gas-phase reaction CaBr2 → CaBr + Br | PBE0-D3(BJ) | Ca-Br internuclear distance to the outgoing ligand in the undissociated reactant 2.600 Å | total Wiberg-Mayer bond order to the leaving ligand 0.40 | relaxed force constant of the dissociating bond 130 N/m | atoms-in-molecules (AIM) charge on the leaving ligand in the reactant -0.80 e | bond snapping energy (electronic, unrelaxed fragments) 435 kJ mol⁻¹